Computed values

Calculations on Al_W substitutional defect in amorphous W2N (mean over sites) with RPBE on r2SCAN geometries (remark: not checked against measurements; a learned potential made the glass; sites were chosen for an easy hop of the host's atom) yield a binding energy to a neighbouring W vacancy (positive if they attract) of -0.02 eV.

With PBEsol on r2SCAN geometries, we obtain for Sb on W's site in amorphous W64B20N16 (mean over sites) (remark: not checked against measurements; a learned potential made the glass; some hops don't start from their lowest state; some hops differ from the host atom's; only 2 sites gave a value; sites were chosen for an easy hop of the host's atom) a binding energy to a neighbouring W vacancy (positive if they attract) of 0.94 eV.

With DFT-r2SCAN, we obtain for Li_W substitutional defect in amorphous Ta40W35Si25 (mean over sites) (remark: not checked against measurements; a learned potential made the glass; only 1 site gave a value; sites were chosen for an easy hop of the host's atom) a binding energy to a neighbouring W vacancy (positive if they attract) of 0.04 eV, a barrier to hop into a neighbouring W vacancy of 1.33 eV and an activation energy of the vacancy hop relative to W's own (barrier difference less binding) of -1.48 eV.

Calculations on Au on W's site in amorphous WSi2 (mean over sites) with PBEsol on r2SCAN geometries (remark: not checked against measurements; a learned potential made the glass; some hops differ from the host atom's; sites were chosen for an easy hop of the host's atom) yield a binding energy to a neighbouring W vacancy (positive if they attract) of 0.46 eV and an activation energy of the vacancy hop relative to W's own (barrier difference less binding) of -1.79 eV.

Calculations on Ga_W substitutional defect in amorphous Ni55W45 (mean over sites) with DFT-r2SCAN (remark: not checked against measurements; a learned potential made the glass; only 1 site gave a value; sites were chosen for an easy hop of the host's atom) yield a binding energy to a neighbouring W vacancy (positive if they attract) of 0.06 eV.

With DFT-r2SCAN, we obtain for Ga_W substitutional defect in amorphous W39Si23N38 (mean over sites) (remark: not checked against measurements; a learned potential made the glass; some hops don't start from their lowest state; sites were chosen for an easy hop of the host's atom) a binding energy to a neighbouring W vacancy (positive if they attract) of 0.25 eV.

With RPBE on r2SCAN geometries, we obtain for Re_W substitutional defect in amorphous W4N (mean over sites) (remark: not checked against measurements; a learned potential made the glass; some hops differ from the host atom's; sites were chosen for an easy hop of the host's atom) a binding energy to a neighbouring W vacancy (positive if they attract) of -0.04 eV and an activation energy of the vacancy hop relative to W's own (barrier difference less binding) of 0.29 eV.

Calculations on Sn_W substitutional defect in amorphous WSi2 (mean over sites) with RPBE on r2SCAN geometries (remark: not checked against measurements; a learned potential made the glass; some hops differ from the host atom's; only 2 sites gave a value; sites were chosen for an easy hop of the host's atom) yield a binding energy to a neighbouring W vacancy (positive if they attract) of 0.52 eV and an activation energy of the vacancy hop relative to W's own (barrier difference less binding) of -1.82 eV.